When Mo2ReNbSe8 (space group Pmm2) (ε_biax = +3% in the (010) plane) is calculated with r2SCAN+rVV10, the lowest Γ-point phonon frequency excluding acoustic modes (imaginary reported as negative) is 23.22 cm^-1.
When CuY2Mg (space group P4/mmm) (lattice fixed to that of MgY2Ag) is calculated with PBEsol, the electronic density of states near the Fermi level (within about 0.2 eV) is 1.129 states/eV per atom, the mean carrier speed at the Fermi energy is 2.560 10⁵ m/s, the Drude ħω_p (rms average over x, y and z) is 3.396 eV, the intraband plasma energy for polarisation parallel to the basal plane is 3.616 eV, the intraband plasma energy for polarisation parallel to the c axis is 2.908 eV and the orientation-averaged ρλ product is 14.45 10⁻¹⁶ Ω m².
We ran HSE06 on Ga2Co3V (space group P4/mmm) (remark: without LO-TO splitting) and found that its top zone-centre optical mode is 328 cm^-1.
We ran HSE06 on Ge2BiAsTe5 (space group Cm) (remark: doubtful) and found that its calculated band-gap energy is 0.17 eV.
When ZnW2Ti3 (space group Cmmm) is calculated with HSE06, the electronic density of states near the Fermi level (within about 0.2 eV) is 0.668 states/eV per atom.
We ran r2SCAN on La4N2S3 (space group C2/c) (-3% uniaxial strain parallel to [010]) and found that its lowest Γ-point phonon frequency excluding acoustic modes (imaginary reported as negative) is 68.21 cm^-1, its mean electronic dielectric constant ε_∞ is 6.307 and its mean long-wavelength refractive index is 2.511.
We ran r2SCAN+D3(BJ)-ATM on NbLuS4 (space group I41/a) (remark: doubtful) and found that its mean electronic dielectric constant ε_∞ is 9.075 and its mean long-wavelength refractive index is 3.013.
When alpha-tungsten(VI) oxide (space group P4/ncc) is calculated with AM05, the calculated E_g (direct) is 0.926 eV. Experimentally, WO3 (P21/c) has a smallest direct gap of 3.5 eV (direct optical gap, photoelectrochemical).